{"formula": "Ga2Al2BAs5", "sg": "No. 160", "xc": "PET-OMAD-S (machine-learned potential)", "formation energy [eV/atom]": -0.17}
{"formula": "AlSiTe", "sg": "No. 12", "xc": "r²SCAN+rVV10", "length of lattice vector a [Å]": 6.914, "b lattice parameter [Å]": 3.997, "unit cell dimension c [Å]": 12.00, "mass density [g/cc]": 3.728, "mean nearest-neighbour (NN) spacing [Å]": 2.498, "mean separation ⟨d⟩ between tellurium and its 3 closest neighbors [Å]": 2.644}
{"formula": "Sr2Al2O5", "sg": "C2/m", "xc": "r2SCAN", "⟨d⟩ from the Al site to its 6 NNs [Å]": 2.022}
{"formula": "NaLi2AlF6", "sg": "No. 148", "xc": "r2SCAN", "wavenumber of the lowest-lying optical phonon at the Brillouin zone centre (negative if imaginary) [cm^-1]": 133.8, "direction-averaged optical dielectric constant": 1.877, "directionally averaged long-wavelength refractive index": 1.370, "birefringence Δn (n_e − n_o)": 0.007}
{"formula": "MoCuAl2", "sg": "P4/mmm", "xc": "r2SCAN", "electronic density of states near the Fermi level (within about 0.2 eV) [states/eV per atom]": 0.338, "mean Fermi speed [10⁵ m/s]": 5.295, "spin polarization near the Fermi level [%]": 36.71, "highest spin moment of any atom [μB]": 0.545, "directionally averaged bare plasma frequency [eV]": 4.918, "free-carrier plasma energy in the ab plane [eV]": 4.701}
{"formula": "InBPSb", "sg": "No. 160", "xc": "LDA", "electronic density of states near the Fermi level (within about 0.2 eV) [states/eV per atom]": 0.243}
{"formula": "Co2PtNi", "sg": "I4/mmm", "xc": "PBEsol", "remark": "without LO-TO splitting", "highest phonon wavenumber at q = 0 (without LO–TO splitting) [cm^-1]": 257}
{"formula": "Pd5Ag3", "sg": "No. 65", "xc": "r2SCAN", "length of lattice vector a [Å]": 7.881, "b lattice parameter [Å]": 8.087, "unit cell dimension c [Å]": 3.946, "mass density [g/cc]": 11.30, "mean nearest-neighbour (NN) spacing [Å]": 2.787}
{"formula": "LiTiRhPb", "sg": "F-43m", "case": "at 2.5 GPa", "xc": "PBEsol", "volume per atom [Å³ per atom]": 15.5}
{"formula": "Ca2Sn3O8", "sg": "C2/m", "xc": "MACE-MPA-0 (machine-learned potential)", "volume per atom [Å³ per atom]": 14.4}
{"formula": "Al2TaNbO8", "sg": "Immm", "xc": "MN12-SX", "calculated electronic band gap [eV]": 3.42}
{"formula": "Cu3Au-type TiPt3", "case": "under 4 GPa pressure", "xc": "PET-OMat-S (machine-learned potential)", "remark": "without LO-TO splitting", "highest phonon wavenumber at q = 0 (without LO–TO splitting) [cm^-1]": 177}